Relaxed structures from a DFT study of Mg at the Σ3 (112)[1-10] symmetric tilt grain boundary in bcc W

They can include metastable forms and reference structures, such as a clean host or a free molecule. Learned potentials proposed many of the starting structures, and made any amorphous part.

A periodic cell (1 Mg and 119 W atoms), relaxed in r2SCAN with the first 18 atoms held:
120
Lattice="8.9633 0 0 4.4816 8.2333 0 0 0 26.0521" pbc="T T T"
W 4.482 0.479 0
W 8.963 0.479 0
W 4.482 3.223 0
W 8.963 3.223 0
W 4.482 5.967 0
W 8.963 5.967 0
W 2.241 2.288 1.37
W 6.722 2.288 1.37
W 6.722 5.033 1.37
W 11.204 5.033 1.37
W 6.722 7.777 1.37
W 11.204 7.777 1.37
W 2.241 2.288 24.682
W 6.722 2.288 24.682
W 6.722 5.033 24.682
W 11.204 5.033 24.682
W 6.722 7.777 24.682
W 11.204 7.777 24.682
W 4.482 1.383 2.632
W 8.964 1.384 2.633
W 4.482 4.129 2.633
W 8.963 4.129 2.632
W 4.481 6.872 2.631
W 8.964 6.872 2.631
W 2.24 0.456 3.933
W 6.723 0.458 3.93
W 2.242 3.204 3.93
W 6.722 3.201 3.931
W 6.722 5.946 3.93
W 11.204 5.945 3.933
W 4.481 2.294 5.218
W 8.964 2.295 5.218
W 4.485 5.041 5.217
W 8.96 5.041 5.217
W 4.482 7.784 5.219
W 8.964 7.784 5.219
W 2.242 1.388 6.509
W 6.723 1.384 6.517
W 6.723 4.128 6.516
W 11.204 4.123 6.521
W 6.724 6.875 6.517
W 11.205 6.871 6.511
W 4.488 0.475 7.806
W 8.96 0.475 7.806
W 4.477 3.226 7.805
W 8.971 3.226 7.804
W 4.478 5.96 7.807
W 8.969 5.961 7.806
W 2.243 2.286 9.131
W 6.724 2.312 9.095
W 6.724 5.047 9.099
W 11.205 5.069 9.098
W 6.723 7.786 9.07
W 11.205 7.787 9.098
W 4.514 1.397 10.379
W 8.934 1.396 10.38
W 4.483 4.13 10.388
W 8.966 4.131 10.387
W 4.513 6.884 10.41
W 8.935 6.885 10.411
W 6.725 0.478 11.644
Mg 2.243 0.515 11.664
W 6.725 3.24 11.668
W 2.243 3.293 11.655
W 6.724 5.924 11.664
W 11.206 5.974 11.66
W 4.472 2.257 13.006
W 8.977 2.257 13.008
W 4.483 5.008 13.042
W 8.966 5.008 13.042
W 4.45 7.735 13.056
W 8.999 7.735 13.056
W 2.244 0.423 14.386
W 6.725 0.432 14.392
W 2.243 3.17 14.39
W 6.725 3.171 14.391
W 6.724 5.929 14.399
W 11.206 5.916 14.404
W 4.485 1.347 15.665
W 8.965 1.347 15.665
W 4.485 4.088 15.661
W 8.965 4.088 15.661
W 4.479 6.832 15.662
W 8.97 6.831 15.662
W 2.243 2.275 16.949
W 6.724 7.764 16.943
W 6.725 2.272 16.951
W 6.724 5.018 16.957
W 11.206 5.018 16.96
W 11.206 7.765 16.957
W 4.484 0.448 18.244
W 8.965 0.447 18.244
W 4.484 3.192 18.245
W 8.966 3.191 18.245
W 4.485 5.936 18.244
W 8.964 5.936 18.244
W 2.242 1.358 19.538
W 6.723 1.361 19.537
W 2.242 4.104 19.538
W 6.723 4.104 19.538
W 6.723 6.85 19.54
W 11.205 6.849 19.541
W 4.481 2.276 20.836
W 8.963 2.275 20.836
W 4.482 5.02 20.837
W 8.963 5.02 20.837
W 4.481 7.764 20.836
W 8.963 7.764 20.836
W 2.241 0.446 22.123
W 6.722 0.445 22.124
W 2.24 3.188 22.123
W 6.722 3.189 22.122
W 6.722 5.933 22.12
W 11.204 5.933 22.123
W 4.482 1.377 23.42
W 8.963 1.377 23.421
W 4.481 4.122 23.421
W 8.963 4.122 23.421
W 4.481 6.866 23.42
W 8.963 6.866 23.42

A periodic cell (1 Mg and 119 W atoms), relaxed in r2SCAN with the first 18 atoms held:
120
Lattice="8.9633 0 0 4.4816 8.2333 0 0 0 26.0521" pbc="T T T"
W 4.482 0.479 0
W 8.963 0.479 0
W 4.482 3.223 0
W 8.963 3.223 0
W 4.482 5.967 0
W 8.963 5.967 0
W 2.241 2.288 1.37
W 6.722 2.288 1.37
W 6.722 5.033 1.37
W 11.204 5.033 1.37
W 6.722 7.777 1.37
W 11.204 7.777 1.37
W 2.241 2.288 24.682
W 6.722 2.288 24.682
W 6.722 5.033 24.682
W 11.204 5.033 24.682
W 6.722 7.777 24.682
W 11.204 7.777 24.682
W 4.482 1.377 2.633
W 8.964 1.374 2.634
W 4.482 4.119 2.632
W 8.964 4.123 2.632
W 4.482 6.864 2.633
W 8.964 6.866 2.635
W 2.241 0.445 3.931
W 6.724 0.446 3.931
W 2.241 3.191 3.929
W 6.724 3.191 3.929
W 6.72 5.936 3.929
W 11.21 5.937 3.929
W 4.483 2.274 5.219
W 8.965 2.278 5.209
W 4.483 5.018 5.22
W 8.964 5.013 5.22
W 4.483 7.765 5.222
W 8.964 7.761 5.215
W 2.248 1.361 6.509
W 6.719 1.36 6.509
W 2.238 4.109 6.508
W 6.73 4.109 6.507
W 6.73 6.843 6.509
W 11.2 6.842 6.509
W 4.484 0.431 7.806
W 8.966 0.431 7.77
W 4.485 3.19 7.808
W 8.966 3.171 7.83
W 4.484 5.925 7.809
W 8.966 5.946 7.811
W 2.279 2.284 9.078
W 6.691 2.284 9.078
W 6.728 5.017 9.091
W 11.204 5.017 9.091
W 6.7 7.777 9.112
W 11.232 7.777 9.112
W 4.484 1.339 10.39
Mg 8.967 1.344 10.4
W 4.485 4.089 10.404
W 8.966 4.128 10.384
W 4.485 6.787 10.394
W 8.966 6.824 10.392
W 2.222 3.154 11.641
W 6.749 3.152 11.641
W 2.276 0.407 11.688
W 6.694 0.406 11.687
W 6.726 5.916 11.665
W 11.208 5.916 11.665
W 4.486 2.275 13.03
W 8.967 2.284 13.049
W 4.485 4.999 13.026
W 8.966 5.011 13.029
W 4.485 7.756 13.009
W 8.966 7.752 13.024
W 2.244 0.485 14.407
W 6.726 0.486 14.406
W 2.244 3.228 14.396
W 6.726 3.229 14.396
W 6.725 5.971 14.399
W 11.208 5.971 14.399
W 4.485 1.382 15.656
W 8.966 1.38 15.662
W 4.485 4.126 15.662
W 8.966 4.128 15.663
W 4.484 6.874 15.657
W 8.967 6.871 15.664
W 2.244 2.313 16.957
W 6.726 2.312 16.957
W 6.724 5.056 16.955
W 11.209 5.056 16.955
W 6.725 7.801 16.957
W 11.208 7.8 16.957
W 4.484 0.475 18.244
W 8.966 0.476 18.244
W 4.485 3.219 18.244
W 8.966 3.219 18.244
W 4.484 5.964 18.244
W 8.966 5.963 18.246
W 2.242 1.385 19.542
W 6.724 1.385 19.541
W 6.724 4.13 19.541
W 11.207 4.129 19.541
W 6.724 6.873 19.54
W 11.206 6.873 19.54
W 4.482 2.294 20.836
W 8.964 2.295 20.836
W 4.482 5.039 20.836
W 8.964 5.039 20.836
W 4.482 7.783 20.837
W 8.964 7.783 20.837
W 2.241 0.458 22.122
W 6.723 0.458 22.122
W 2.241 3.203 22.124
W 6.723 3.203 22.124
W 6.723 5.947 22.124
W 11.205 5.947 22.123
W 4.482 1.384 23.421
W 8.963 1.384 23.421
W 4.482 4.128 23.42
W 8.964 4.128 23.421
W 4.482 6.873 23.421
W 8.963 6.873 23.421

A periodic cell (1 Mg and 119 W atoms), relaxed in r2SCAN with the first 18 atoms held:
120
Lattice="8.9633 0 0 4.4816 8.2333 0 0 0 26.0521" pbc="T T T"
W 4.482 0.479 0
W 8.963 0.479 0
W 4.482 3.223 0
W 8.963 3.223 0
W 4.482 5.967 0
W 8.963 5.967 0
W 2.241 2.288 1.37
W 6.722 2.288 1.37
W 6.722 5.033 1.37
W 11.204 5.033 1.37
W 6.722 7.777 1.37
W 11.204 7.777 1.37
W 2.241 2.288 24.682
W 6.722 2.288 24.682
W 6.722 5.033 24.682
W 11.204 5.033 24.682
W 6.722 7.777 24.682
W 11.204 7.777 24.682
W 4.482 1.378 2.631
W 8.964 1.379 2.633
W 4.482 4.123 2.631
W 8.964 4.123 2.632
W 4.482 6.867 2.632
W 8.963 6.867 2.631
W 2.242 0.449 3.928
W 6.722 0.449 3.928
W 2.241 3.193 3.929
W 6.723 3.193 3.929
W 6.723 5.939 3.928
W 11.205 5.938 3.929
W 4.482 2.281 5.216
W 8.963 2.28 5.216
W 4.482 5.024 5.216
W 8.964 5.027 5.216
W 4.482 7.77 5.217
W 8.964 7.77 5.217
W 2.243 1.37 6.514
W 6.723 1.37 6.514
W 2.242 4.114 6.51
W 6.724 4.115 6.511
W 6.721 6.858 6.511
W 11.208 6.858 6.51
W 4.483 0.452 7.804
W 8.965 0.454 7.804
W 4.484 3.199 7.811
W 8.965 3.203 7.805
W 4.483 5.942 7.81
W 8.965 5.943 7.813
W 2.248 2.286 9.088
W 6.72 2.286 9.088
W 6.729 5.034 9.089
W 11.202 5.035 9.09
W 6.726 7.774 9.096
W 11.204 7.775 9.097
W 4.483 1.349 10.391
W 8.966 1.357 10.365
W 4.484 4.098 10.394
W 8.965 4.085 10.403
W 4.484 6.838 10.389
W 8.965 6.854 10.393
W 2.226 0.452 11.669
W 6.743 0.453 11.668
W 2.264 3.2 11.65
W 6.706 3.198 11.65
W 6.73 5.934 11.652
W 11.202 5.934 11.652
W 4.485 2.249 13.025
Mg 8.966 2.21 13.025
W 4.484 5.019 13.024
W 8.965 5.045 13.025
W 4.482 7.663 13.025
W 8.966 7.753 13.024
W 2.226 0.466 14.381
W 6.743 0.467 14.382
W 2.263 3.214 14.399
W 6.705 3.213 14.4
W 6.73 5.948 14.4
W 11.201 5.948 14.4
W 8.965 4.095 15.65
W 4.484 1.359 15.659
W 8.965 1.367 15.686
W 4.484 4.107 15.657
W 4.484 6.847 15.661
W 8.966 6.864 15.658
W 2.248 2.295 16.963
W 6.72 2.295 16.963
W 6.729 5.044 16.961
W 11.203 5.043 16.961
W 6.726 7.784 16.955
W 11.205 7.784 16.954
W 4.483 0.46 18.247
W 8.965 0.462 18.247
W 4.484 3.206 18.241
W 8.965 3.21 18.246
W 4.484 5.95 18.242
W 8.965 5.95 18.238
W 2.243 1.377 19.537
W 6.723 1.376 19.538
W 6.723 4.121 19.541
W 11.205 4.121 19.541
W 6.721 6.864 19.541
W 11.208 6.864 19.541
W 4.482 2.287 20.835
W 8.963 2.285 20.835
W 4.482 5.03 20.835
W 8.963 5.032 20.835
W 4.482 7.775 20.834
W 8.964 7.776 20.834
W 2.241 0.452 22.123
W 6.722 0.452 22.123
W 2.241 3.197 22.122
W 6.722 3.197 22.122
W 6.722 5.942 22.123
W 11.204 5.942 22.123
W 4.482 1.38 23.42
W 8.963 1.381 23.419
W 4.482 4.125 23.42
W 8.963 4.126 23.42
W 4.481 6.87 23.419
W 8.963 6.87 23.421

A slab (1 Mg and 120 W atoms), relaxed in r2SCAN with the first 18 atoms held:
121
Lattice="8.9633 0 0 4.4816 8.2333 0 0 0 37.33" pbc="T T F"
W 2.239 2.252 17.942
W 6.721 2.252 17.942
W 6.721 4.997 17.942
W 11.203 4.997 17.942
W 6.721 7.741 17.942
W 11.203 7.741 17.942
W 4.48 0.487 19.323
W 8.961 0.487 19.323
W 4.48 3.231 19.323
W 8.962 3.231 19.323
W 4.48 5.976 19.323
W 8.962 5.976 19.323
W 2.239 2.33 20.679
W 6.721 2.33 20.679
W 6.721 5.074 20.679
W 11.203 5.074 20.679
W 6.721 7.819 20.679
W 11.203 7.819 20.679
W 4.489 2.189 6.504
W 8.971 2.189 6.504
W 4.489 4.933 6.504
W 8.971 4.933 6.504
W 4.489 7.678 6.504
W 8.971 7.678 6.504
W 2.247 0.421 7.601
W 6.729 0.421 7.602
W 2.247 3.165 7.601
W 6.729 3.165 7.601
W 6.729 5.91 7.601
W 11.21 5.91 7.601
W 4.487 1.377 8.912
W 8.969 1.377 8.912
W 4.487 4.122 8.912
W 8.969 4.122 8.912
W 4.487 6.866 8.913
W 8.969 6.866 8.913
W 2.244 2.276 10.196
W 6.726 2.276 10.196
W 6.726 5.021 10.196
W 11.208 5.021 10.196
W 6.726 7.765 10.196
W 11.208 7.765 10.196
W 4.485 0.435 11.521
W 8.966 0.436 11.521
W 4.485 3.18 11.521
W 8.966 3.18 11.521
W 4.485 5.924 11.521
W 8.966 5.925 11.521
W 2.243 1.341 12.796
W 6.724 1.341 12.796
W 2.243 4.085 12.796
W 6.724 4.085 12.796
W 6.724 6.83 12.796
W 11.206 6.83 12.796
W 4.482 2.265 14.096
W 8.964 2.265 14.096
W 4.482 5.01 14.096
W 8.964 5.01 14.096
W 4.482 7.754 14.095
W 8.964 7.754 14.095
W 2.241 0.426 15.376
W 6.723 0.426 15.376
W 2.241 3.17 15.376
W 6.723 3.17 15.376
W 6.723 5.915 15.376
W 11.204 5.915 15.376
W 4.481 1.354 16.685
W 8.963 1.354 16.684
W 4.481 4.099 16.684
W 8.963 4.099 16.685
W 4.481 6.843 16.684
W 8.963 6.843 16.685
W 4.481 1.416 21.954
W 8.962 1.415 21.955
W 4.481 4.159 21.954
W 8.962 4.159 21.955
W 4.481 6.904 21.954
W 8.962 6.905 21.954
W 2.239 3.24 23.249
W 6.721 3.24 23.249
W 6.721 5.983 23.247
W 11.202 5.984 23.247
W 2.239 0.494 23.25
W 6.721 0.494 23.25
W 4.48 2.316 24.536
W 8.962 2.317 24.539
W 4.48 5.06 24.537
W 8.962 5.063 24.537
W 4.48 7.805 24.535
W 8.961 7.806 24.538
W 2.24 1.413 25.816
W 6.721 1.413 25.816
W 6.723 4.157 25.816
W 11.202 4.157 25.816
W 6.723 6.901 25.82
W 11.202 6.901 25.82
W 4.481 0.501 27.14
W 8.963 0.5 27.131
W 4.481 3.247 27.136
W 8.963 3.255 27.135
W 4.481 5.993 27.135
W 8.962 5.991 27.144
W 2.242 2.349 28.417
W 6.72 2.349 28.417
W 6.726 5.097 28.424
W 11.2 5.098 28.423
W 6.729 7.832 28.415
W 11.195 7.832 28.415
W 4.481 1.385 29.748
W 8.962 1.375 29.7
W 4.482 4.145 29.723
W 4.481 6.874 29.726
W 8.962 6.889 29.743
W 8.963 4.138 29.772
W 2.27 3.163 30.837
W 6.693 3.161 30.838
W 6.713 5.916 30.84
W 11.213 5.917 30.839
W 2.213 0.448 30.856
W 6.751 0.447 30.856
Mg 8.966 2.236 32.375

A slab (1 Mg and 119 W atoms), relaxed in r2SCAN with the first 18 atoms held:
120
Lattice="8.9633 0 0 4.4816 8.2333 0 0 0 37.33" pbc="T T F"
W 2.239 2.252 17.942
W 6.721 2.252 17.942
W 6.721 4.997 17.942
W 11.203 4.997 17.942
W 6.721 7.741 17.942
W 11.203 7.741 17.942
W 4.48 0.487 19.323
W 8.961 0.487 19.323
W 4.48 3.231 19.323
W 8.962 3.231 19.323
W 4.48 5.976 19.323
W 8.962 5.976 19.323
W 2.239 2.33 20.679
W 6.721 2.33 20.679
W 6.721 5.074 20.679
W 11.203 5.074 20.679
W 6.721 7.819 20.679
W 11.203 7.819 20.679
W 4.489 2.187 6.504
W 8.971 2.187 6.504
W 4.489 4.931 6.505
W 8.971 4.931 6.505
W 4.489 7.676 6.505
W 8.971 7.676 6.505
W 2.247 0.419 7.602
W 6.729 0.419 7.602
W 2.247 3.163 7.602
W 6.729 3.163 7.602
W 6.729 5.908 7.602
W 11.211 5.908 7.602
W 4.487 1.375 8.913
W 8.969 1.375 8.913
W 4.487 4.12 8.913
W 8.969 4.12 8.913
W 4.487 6.864 8.913
W 8.969 6.864 8.913
W 2.245 2.275 10.197
W 6.726 2.275 10.197
W 6.726 5.019 10.197
W 11.208 5.019 10.197
W 6.726 7.764 10.197
W 11.208 7.764 10.197
W 4.485 0.434 11.521
W 8.966 0.434 11.521
W 4.485 3.179 11.521
W 8.966 3.179 11.521
W 4.485 5.923 11.521
W 8.966 5.923 11.521
W 2.243 1.34 12.797
W 6.724 1.34 12.797
W 2.243 4.084 12.797
W 6.724 4.084 12.797
W 6.724 6.829 12.797
W 11.206 6.829 12.797
W 4.482 2.264 14.096
W 8.964 2.264 14.096
W 4.483 5.009 14.096
W 8.964 5.009 14.096
W 4.483 7.753 14.096
W 8.964 7.753 14.096
W 2.241 0.425 15.376
W 6.723 0.425 15.376
W 2.241 3.17 15.376
W 6.723 3.169 15.376
W 6.723 5.914 15.376
W 11.204 5.914 15.376
W 4.481 1.354 16.685
W 8.963 1.354 16.685
W 4.481 4.098 16.685
W 8.963 4.098 16.685
W 4.481 6.843 16.684
W 8.963 6.843 16.684
W 4.48 1.416 21.953
W 8.963 1.416 21.954
W 4.481 4.162 21.953
W 8.962 4.162 21.953
W 4.48 6.905 21.952
W 8.963 6.905 21.952
W 6.722 0.494 23.247
W 2.24 3.241 23.249
W 6.721 3.237 23.248
W 6.721 5.985 23.247
W 2.239 0.49 23.253
W 11.203 5.984 23.25
W 4.479 2.318 24.532
W 8.965 2.318 24.532
W 4.486 5.066 24.532
W 8.958 5.066 24.532
W 4.483 7.807 24.539
W 8.961 7.808 24.538
W 2.241 1.414 25.817
W 6.722 1.403 25.813
W 6.722 4.152 25.812
W 11.204 4.152 25.82
W 6.722 6.903 25.841
W 11.204 6.899 25.81
W 4.475 0.506 27.134
W 8.97 0.507 27.133
W 4.473 3.251 27.125
W 8.974 3.252 27.125
W 4.479 5.995 27.134
W 8.966 5.996 27.134
W 6.724 2.332 28.4
W 6.724 5.069 28.415
W 11.204 5.118 28.417
W 6.723 7.84 28.424
W 11.205 7.831 28.421
W 2.241 2.328 28.455
W 4.508 1.434 29.719
W 8.941 1.433 29.72
W 4.46 4.145 29.712
W 8.988 4.146 29.713
W 4.53 6.898 29.739
W 8.916 6.899 29.741
W 6.725 0.401 30.833
W 6.725 3.096 30.814
W 2.243 3.254 30.815
W 6.723 5.752 30.799
W 11.206 5.96 30.815
Mg 2.243 0.366 31.224
